DFT results

r²SCAN+rVV10 gives double perovskite OsYBa2O6 a cell volume per atom of 14.5 A^3/atom.